Simulation summary

Calculations on Al5BN6 (P3m1, #156) with DFT-PBEsol yield a hole effective mass (harmonic mean over directions) of 0.847 m0.

With DFT-PBE, we obtain for In5ScN6 (Cm, #8) a hole effective mass (harmonic mean over directions) of 0.287 m0.

With DFT (r2SCAN), we obtain for B3 aluminum phosphide (biaxial ε_∥ = +1.6%, (001) plane) a hole effective mass (harmonic mean over directions) of 0.385 m0, a strain energy of 4.442 meV per atom and a ⟨σ_∥⟩ (tension positive) of 2.140 GPa.

Calculations on Hf2Sn2S7Te (Cm) with LAK (remark: doubtful) yield a hole effective mass (harmonic mean over directions) of 0.507 m0.

Calculations on Al3As2Sb (P3m1, #156) with DFT-PBE yield a hole effective mass (harmonic mean over directions) of 0.234 m0.

Calculations on Sn2GeSeTe2 (P-3m1, #164) with optB88-vdW (remark: doubtful: the gap is so narrow that the bands may be inverted) yield a hole effective mass (harmonic mean over directions) of 0.065 m0.

Calculations on Mg3Hg2ZnSe6 (P3m1, #156) with DFT-PBE yield a hole effective mass (harmonic mean over directions) of 0.257 m0, an arithmetic mean of the Voigt and Reuss shear moduli of 15.48 GPa, a VRH-averaged elastic modulus E of 41.68 GPa, a C11 of 66.28 GPa and a C12 of 36.53 GPa.

With DFT (r2SCAN), we obtain for Ca4CBr4 (I4/mmm, #139) (remark: doubtful) a hole effective mass (harmonic mean over directions) of 0.528 m0.

With DFT-PBE, we obtain for KAlMo2O8 (potassium aluminum molybdate) (P-3m1, #164) (biaxial ε_∥ = -2.4%, (0001) plane) (remark: doubtful) a hole effective mass (harmonic mean over directions) of 2.542 m0.

Calculations on 15R-silicon carbide (uniaxially strained by -0.5% along [0001]) with GFN1-xTB (tight binding) yield a hole effective mass (harmonic mean over directions) of 0.884 m0, a strain energy of 0.370 meV per atom and a uniaxial stress (+ tensile, − compressive) of -2.127 GPa. In the lab, unstrained SiC (4H, P63mc) shows a hole mass of 1 m_e (density-of-states).

With GFN1-xTB (tight binding), we obtain for a two-dimensional crystal of ZrPtS2Se2 (biaxial strain ε_∥ = +3.2%) a hole effective mass (harmonic mean over directions) of 1.201 m0, a strain energy of 11.87 meV per atom and an avg. in-plane σ_2D (tension > 0) of 1.516 N/m.

Calculations on a sheet of VSeTe (+3% uniaxial strain along a shortest lattice vector) with DFT-PBE (remark: doubtful: the gap is so narrow that the bands may be inverted) yield a hole effective mass (harmonic mean over directions) of 0.907 m0.

Calculations on Pb3HfTi2O9 (Cmmm, #65) with DFT (LDA) (remark: doubtful) yield a hole effective mass (harmonic mean over directions) of 0.435 m0.

Calculations on Tl3AsS3 (R3m, #160) (applied [0001]–[11-20] shear of +2.25%) with WC yield a hole effective mass (harmonic mean over directions) of 0.357 m0.

Calculations on Hf2TiO6 (P-3m1, #164) with PW91 yield a hole effective mass (harmonic mean over directions) of 0.706 m0.

Calculations on CaMgTe4 (P21/c) with DFT-PBEsol yield a hole effective mass (harmonic mean over directions) of 0.372 m0, an arithmetic mean of the Voigt and Reuss shear moduli of 18.18 GPa and a VRH-averaged elastic modulus E of 46.95 GPa.

With WC, we obtain for half-Heusler TaFeSb (F-43m, #216) ((001) in-plane biaxial strain of +1%, no out-of-plane cell relaxation) a hole effective mass (harmonic mean over directions) of 0.972 m0, a strain energy of 4.437 meV per atom and a ⟨σ_∥⟩ (tension positive) of 4.370 GPa.

Calculations on Li2TaNbO6 (C2, #5) ((100) in-plane biaxial strain of +2%, no out-of-plane cell relaxation) with DFT (LDA) yield a hole effective mass (harmonic mean over directions) of 1.547 m0.

Calculations on YGa2AlN4 (Pm) with DFT-PBEsol yield a hole effective mass (harmonic mean over directions) of 2.117 m0.

With DFT-PBEsol, we obtain for ordered Ga1.5Al0.5O3 (R3, #146) (uniaxially strained by +2.4% along [11-20]) (remark: doubtful) a hole effective mass (harmonic mean over directions) of 1.440 m0.

With DFT-PBEsol, we obtain for Sc2ZnSiO6 (P-6m2) a hole effective mass (harmonic mean over directions) of 0.960 m0.

With RPBE, we obtain for Mg2HfTiO6 (I4mm, #107) (remark: doubtful) a hole effective mass (harmonic mean over directions) of 2.248 m0.

With PBE+D3(BJ), we obtain for WMoS2Se2 (P-3m1, #164) (uniaxially strained by +0.5% along [1-100]) (remark: doubtful: the gap is so narrow that the bands may be inverted) a hole effective mass (harmonic mean over directions) of 1.008 m0.

Calculations on CaGaScN2 (R3m, #160) with DFT-PBE (remark: doubtful) yield a hole effective mass (harmonic mean over directions) of 1.413 m0.

With DFT-PBEsol, we obtain for ordered Sn0.25Si0.75C (P-43m, #215) (uniaxially strained by -0.8% along [111]) a hole effective mass (harmonic mean over directions) of 0.616 m0, a strain energy of 1.019 meV per atom and a uniaxial stress (+ tensile, − compressive) of -3.465 GPa.

With PBE+D3, we obtain for Li2Ag2SeTe (P4mm, #99) a hole effective mass (harmonic mean over directions) of 0.344 m0, an arithmetic mean of the Voigt and Reuss shear moduli of 12.74 GPa, a VRH-averaged elastic modulus E of 34.26 GPa, a C11 of 70.33 GPa and a C12 of 20.46 GPa.

Calculations on In2Hf2O7 (C2/m, #12) with DFT-PBEsol (remark: doubtful) yield a hole effective mass (harmonic mean over directions) of 2.565 m0.

With vdW-DF-cx, we obtain for KCaCO3F (P-6m2) (+2% biaxial strain in the (0001) plane, other dimensions held) (remark: doubtful) a hole effective mass (harmonic mean over directions) of 1.587 m0.

Calculations on pseudocubic cadmium indium selenide (biaxial ε_∥ = +0.5%, (001) plane) with DFT (LDA) yield a hole effective mass (harmonic mean over directions) of 0.736 m0.

With DFT-PBEsol, we obtain for TiSnO4 (Pnc2, #30) (remark: doubtful) a hole effective mass (harmonic mean over directions) of 1.842 m0.

With DFT (LDA), we obtain for beta-silicon tetrabromide (uniaxially strained by +0.75% along [001]) a hole effective mass (harmonic mean over directions) of 2.594 m0.

With DFT (r2SCAN), we obtain for In3GaAlP5 (Imm2, #44) (applied [100]–[010] shear of +3.6%) a hole effective mass (harmonic mean over directions) of 0.229 m0, a strain energy of 2.627 meV per atom and a shear stress of 0.995 GPa.